Simulation summary

1. SiH2F2 adsorbed on W(110): rev-vdW-DF2 (remark: this method missed its lab check on binding energies) harmonic free energy of adsorption at 10 Pa (200 °C) -1.04 eV, harmonic free energy of adsorption at 10 Pa (300 °C) -0.79 eV, harmonic free energy of adsorption at 10 Pa (400 °C) -0.54 eV
2. C2H6 adsorbed on Al/Ir-terminated IrAl(110): rev-vdW-DF2 (remark: this method missed its lab check on binding energies) harmonic free energy of adsorption at 10 Pa (200 °C) 0.72 eV, harmonic free energy of adsorption at 10 Pa (300 °C) 0.90 eV, harmonic free energy of adsorption at 10 Pa (400 °C) 1.09 eV
3. MoO3 adsorbed on Mo(111): optB88-vdW//rev-vdW-DF2 (remark: the same calculation in rev-vdW-DF2 missed its lab check on binding energies) harmonic free energy of adsorption at 10 Pa (200 °C) -6.35 eV, harmonic free energy of adsorption at 10 Pa (300 °C) -6.06 eV, harmonic free energy of adsorption at 10 Pa (400 °C) -5.78 eV
4. Al(CH$_2$CHCH$_2$)(C$_2$H$_5$)$_2$ on the Al/Rh-terminated (110) surface of RhAl: rev-vdW-DF2 (remark: this method missed its lab check on binding energies) harmonic free energy of adsorption at 10 Pa (200 °C) -0.83 eV, harmonic free energy of adsorption at 10 Pa (300 °C) -0.51 eV, harmonic free energy of adsorption at 10 Pa (400 °C) -0.19 eV
5. CH$_3$F adspecies on the Al termination of RuAl(100): rev-vdW-DF2 (remark: this method missed its lab check on binding energies) harmonic free energy of adsorption at 10 Pa (200 °C) 0.74 eV, harmonic free energy of adsorption at 10 Pa (300 °C) 0.94 eV, harmonic free energy of adsorption at 10 Pa (400 °C) 1.14 eV
6. CH$_3$CH(CH$_3$)NCH$_2$ on the Al/Co-terminated (110) surface of CoAl: rev-vdW-DF2 (remark: this method missed its lab check on binding energies) harmonic free energy of adsorption at 10 Pa (200 °C) -0.73 eV, harmonic free energy of adsorption at 10 Pa (300 °C) -0.44 eV, harmonic free energy of adsorption at 10 Pa (400 °C) -0.15 eV
7. CH$_3$N(CH$_3$)CHCHN(CH$_3$)CH$_3$ adsorbed on the Co(0001) surface: rev-vdW-DF2 (remark: this method missed its lab check on binding energies) harmonic free energy of adsorption at 10 Pa (200 °C) -0.44 eV, harmonic free energy of adsorption at 10 Pa (300 °C) -0.13 eV, harmonic free energy of adsorption at 10 Pa (400 °C) 0.18 eV
8. AlH$_3$ on the Al/Ni-terminated (110) surface of NiAl: rev-vdW-DF2 (remark: this method missed its lab check on binding energies) harmonic free energy of adsorption at 10 Pa (200 °C) -0.89 eV, harmonic free energy of adsorption at 10 Pa (300 °C) -0.64 eV, harmonic free energy of adsorption at 10 Pa (400 °C) -0.40 eV
9. SiH$_3$N(CH$_3$)$_2$ on the Si-terminated C49-TiSi$_2$(021) surface (a < c < b): rev-vdW-DF2 (remark: this method missed its lab check on binding energies; the surface itself rearranges) harmonic free energy of adsorption at 10 Pa (200 °C) 0.17 eV, harmonic free energy of adsorption at 10 Pa (300 °C) 0.47 eV, harmonic free energy of adsorption at 10 Pa (400 °C) 0.77 eV
10. TaCl$_3$ adspecies on the Si termination of TaSi$_2$(10-12): rev-vdW-DF2 (remark: this method missed its lab check on binding energies; the surface itself rearranges) harmonic free energy of adsorption at 10 Pa (200 °C) -2.90 eV, harmonic free energy of adsorption at 10 Pa (300 °C) -2.63 eV, harmonic free energy of adsorption at 10 Pa (400 °C) -2.35 eV
11. O$_2$ on the N/Ti-terminated (100) surface of TiN: optB88-vdW//rev-vdW-DF2 (remark: the same calculation in rev-vdW-DF2 missed its lab check on binding energies) harmonic free energy of adsorption at 10 Pa (200 °C) -1.94 eV, harmonic free energy of adsorption at 10 Pa (300 °C) -1.69 eV, harmonic free energy of adsorption at 10 Pa (400 °C) -1.44 eV
12. SiHF3 adsorbed on Mo/Si-terminated tetragonal MoSi2(110): r2SCAN+rVV10//rev-vdW-DF2 (remark: the same calculation in rev-vdW-DF2 missed its lab check on binding energies) harmonic free energy of adsorption at 10 Pa (200 °C) -0.03 eV, harmonic free energy of adsorption at 10 Pa (300 °C) 0.21 eV, harmonic free energy of adsorption at 10 Pa (400 °C) 0.44 eV
13. BH2N(C(CH3)(NCH3))(CH3) adsorbed on Ru(10-15): rev-vdW-DF2 (remark: this method missed its lab check on binding energies) harmonic free energy of adsorption at 10 Pa (200 °C) -2.13 eV, harmonic free energy of adsorption at 10 Pa (300 °C) -1.80 eV, harmonic free energy of adsorption at 10 Pa (400 °C) -1.47 eV
14. (CH$_3$)$_3$CNH$_2$ adsorbed on the Mo/N-terminated (001) surface of β-Mo$_2$N: rev-vdW-DF2 (remark: this method missed its lab check on binding energies) harmonic free energy of adsorption at 10 Pa (200 °C) -0.27 eV, harmonic free energy of adsorption at 10 Pa (300 °C) -0.01 eV, harmonic free energy of adsorption at 10 Pa (400 °C) 0.26 eV
15. SiCl2I2 adsorbed on Si-terminated ZrSi2(021) (axes c < a < b): rev-vdW-DF2 (remark: this method missed its lab check on binding energies) harmonic free energy of adsorption at 10 Pa (200 °C) 0.48 eV, harmonic free energy of adsorption at 10 Pa (300 °C) 0.72 eV, harmonic free energy of adsorption at 10 Pa (400 °C) 0.97 eV
16. PH$_3$/δ-Ni$_2$Si(100) (Ni-terminated, axes b < a < c): optB88-vdW//rev-vdW-DF2 (remark: the same calculation in rev-vdW-DF2 missed its lab check on binding energies) harmonic free energy of adsorption at 10 Pa (200 °C) -0.36 eV, harmonic free energy of adsorption at 10 Pa (300 °C) -0.14 eV, harmonic free energy of adsorption at 10 Pa (400 °C) 0.07 eV
17. CH$_3$C(CH$_2$)OH adsorbed on the Rh(111) surface: r2SCAN+rVV10//rev-vdW-DF2 (remark: the same calculation in rev-vdW-DF2 missed its lab check on binding energies; the slab's lower magnetic state isn't used) harmonic free energy of adsorption at 10 Pa (200 °C) -0.30 eV, harmonic free energy of adsorption at 10 Pa (300 °C) -0.02 eV, harmonic free energy of adsorption at 10 Pa (400 °C) 0.26 eV
18. C$_2$H$_2$ adsorbed on the NiSi (010) facet terminated by nickel and silicon (b axis shortest, c axis longest): r2SCAN+rVV10//rev-vdW-DF2 (remark: the same calculation in rev-vdW-DF2 missed its lab check on binding energies) harmonic free energy of adsorption at 10 Pa (200 °C) -1.83 eV, harmonic free energy of adsorption at 10 Pa (300 °C) -1.57 eV, harmonic free energy of adsorption at 10 Pa (400 °C) -1.31 eV
19. cyclic adsorbate cyclo[CH(CH$_2$CH$_3$)CH$_2$CH$_2$CH$_2$CH$_2$] on an Ir(111) slab: r2SCAN+rVV10//rev-vdW-DF2 (remark: the same calculation in rev-vdW-DF2 missed its lab check on binding energies) harmonic free energy of adsorption at 10 Pa (200 °C) 0.11 eV, harmonic free energy of adsorption at 10 Pa (300 °C) 0.38 eV, harmonic free energy of adsorption at 10 Pa (400 °C) 0.64 eV
20. Cu(iPr-amd) adsorbed on Al-terminated θ-CuAl2(001), iPr-amd: N,N'-diisopropylacetamidinate: optB88-vdW//rev-vdW-DF2 (remark: the same calculation in rev-vdW-DF2 missed its lab check on binding energies) harmonic free energy of adsorption at 10 Pa (200 °C) -2.81 eV, harmonic free energy of adsorption at 10 Pa (300 °C) -2.49 eV, harmonic free energy of adsorption at 10 Pa (400 °C) -2.17 eV
21. AlF adspecies on the Al termination of Al$_3$Ti(110): optB88-vdW//rev-vdW-DF2 (remark: the same calculation in rev-vdW-DF2 missed its lab check on binding energies) harmonic free energy of adsorption at 10 Pa (200 °C) -0.64 eV, harmonic free energy of adsorption at 10 Pa (300 °C) -0.41 eV, harmonic free energy of adsorption at 10 Pa (400 °C) -0.19 eV
22. cyclic adsorbate cyclo[C(O)CH$_2$CHCHCHCHCHCH] on a Cu(111) slab: rev-vdW-DF2 (remark: this method missed its lab check on binding energies) harmonic free energy of adsorption at 10 Pa (200 °C) 0.22 eV, harmonic free energy of adsorption at 10 Pa (300 °C) 0.51 eV, harmonic free energy of adsorption at 10 Pa (400 °C) 0.80 eV
23. N$_2$H$_4$ adsorbed on the Ni(111) surface: optB88-vdW//rev-vdW-DF2 (remark: the same calculation in rev-vdW-DF2 missed its lab check on binding energies) harmonic free energy of adsorption at 10 Pa (200 °C) 0.01 eV, harmonic free energy of adsorption at 10 Pa (300 °C) 0.27 eV, harmonic free energy of adsorption at 10 Pa (400 °C) 0.52 eV
24. CH$_3$NH$_2$ on the Hf/N-terminated (100) surface of HfN: RPBE//rev-vdW-DF2 (remark: the same calculation in rev-vdW-DF2 missed its lab check on binding energies; the program warned about an electronic state) harmonic free energy of adsorption at 10 Pa (200 °C) 0.68 eV, harmonic free energy of adsorption at 10 Pa (300 °C) 0.92 eV, harmonic free energy of adsorption at 10 Pa (400 °C) 1.15 eV